{"compound": "low-density a-SiO₂", "system": "one CO molecule, at the limiting constriction of one model cell, a ring with 10 Si and 10 O, centered 2.86 Å from the closest atom of the gas-free glass, tightest contact O–O at 2.92 Å", "method": "rev-vdW-DF2 on r2SCAN+rVV10 geometries", "remark": "not checked against measurements; the glass is a bond-switching model", "bottleneck energy of the easiest permeation path through the glass, relative to the permeant in vacuum [eV]": -0.12, "bottleneck energy of the easiest diffusion path through the glass, relative to the most stable site [eV]": 0.15}
{"compound": "a-Si₂N₂O", "system": "one triplet O2 molecule, at the diffusion bottleneck of one model cell, within a ring of 5 silicon, 4 nitrogen and 1 oxygen atoms, centred 1.9 Å from the nearest atom of the undistorted glass, with a closest contact of 2.20 Å between O and O", "method": "r2SCAN+rVV10", "remark": "not checked against measurements; a learned potential made the glass; the search can miss sites where the gas takes an electron or reacts; for the intact gas, which may also react with the glass; the gas is partly an ion, which semilocal DFT favours", "bottleneck energy of the easiest permeation path through the glass, relative to the permeant in vacuum [eV]": 3.64, "bottleneck energy of the easiest diffusion path through the glass, relative to the most stable site [eV]": 3.66, "zero-point energy correction to the permeation barrier [eV]": 0.05}
{"compound": "borophosphosilicate glass with three B and two P to 14 Si (modelled as Si28B6P4O75)", "system": "one triplet O2 molecule, at one cell's bottleneck, in a ring of 7 Si, 1 B, 3 P and 11 O atoms, centred 2.42 Å from the nearest atom of the undisturbed glass, closest contact O to O 2.57 Å", "method": "r2SCAN+rVV10", "remark": "not checked against measurements; the glass is a bond-switching model; the search can miss sites where the gas takes an electron or reacts", "bottleneck energy of the easiest permeation path through the glass, relative to the permeant in vacuum [eV]": 0.28, "bottleneck energy of the easiest diffusion path through the glass, relative to the most stable site [eV]": 0.59, "zero-point energy correction to the permeation barrier [eV]": 0.04}
{"compound": "amorphous fluorinated silicon oxide (SiOF) with 7 at.% fluorine (simulation cell Si₃₆F₈O₆₈)", "system": "one N2 molecule, single-cell bottleneck in a ring containing 8 silicon and 8 oxygen atoms, center-to-nearest-atom distance 2.42 Å in the pristine glass, closest approach 2.73 Å between N and O", "method": "rev-vdW-DF2 on r2SCAN+rVV10 geometries", "remark": "not checked against measurements; the glass is a bond-switching model", "bottleneck energy of the easiest permeation path through the glass, relative to the permeant in vacuum [eV]": 0.40, "bottleneck energy of the easiest diffusion path through the glass, relative to the most stable site [eV]": 0.65}